Calculated properties

Q: What does DFT-HSE06 give for MgBeZn<sub>4</sub>S<sub>6</sub> (magnesium beryllium zinc sulfide) (space group Cm, #8) (+2% strain applied along the [100] axis)?
A: The mean electron mass is 0.24 m_e.

Q: What does DFT-r2SCAN give for Ag3PS4 (space group I-42m)?
A: The mean electron mass is 0.23 m_e.

Task: estimate the DFT-HSE06 result for the Ir-Cu-Al compound IrCu<sub>2</sub>Al<sub>4</sub> (space group Cmmm, #65) (pressure: 1.5 GPa).
Answer: density of states within about 0.2 eV of the Fermi level 0.194 states/eV per atom

Q: What does DFT-r2SCAN give for CrNi5 (space group P4/mmm) (remark: doubtful)?
A: The volume is 10.6 Å³/atom.

Task: estimate the DFT (LDA) result for Cs<sub>2</sub>TaOBr<sub>5</sub> (space group I4mm, #107).
Answer: volume 29.7 Å³/atom

Q: What does BEEF-vdW give for In3NAsSb (space group Cm) (Cm order with 67% unlike pairs) (remark: doubtful: it includes the strain energy of another functional's geometry)?
A: The energy of formation is 0.15 eV/atom.

Task: estimate the DFT-r2SCAN result for Pt5LiAg2 (space group I4/mmm) (+3% biaxial strain in the (001) plane, other dimensions held) (remark: doubtful).
Answer: energy relative to the unstrained cell 31.75 meV/atom

Task: estimate the r²SCAN+D3(BJ) result for VClBr<sub>3</sub> (space group Pmn2<sub>1</sub>, #31) (pressure: 1 GPa).
Answer: net moment 0.20 μB/atom

Q: What does r²SCAN+D3(BJ) give for XeC<sub>2</sub>O<sub>4</sub>F<sub>2</sub> (space group C2/m, #12) (pressure: 1.5 GPa)?
A: The mean electron mass is 1.85 m_e.

Q: What does TPSS give for Sn<sub>4</sub>PbSi<sub>3</sub> (tin lead silicide) (space group Amm2, #38)?
A: The density of states within about 0.2 eV of the Fermi level is 0.095 states/eV per atom.

Q: What does vdW-DF-cx give for antimony oxybromide (space group P4/nmm, #129) (remark: doubtful: it relaxed to a cell whose proportions differ from the given one's by over 8%)?
A: The volume is 19.8 Å³/atom.

Task: estimate the DFT-HSE06 result for CrInO<sub>4</sub> (chromium indium oxide) (space group P-3m1, #164) (at the lattice parameters of MoInO<sub>4</sub>).
Answer: calculated band gap 3.85 eV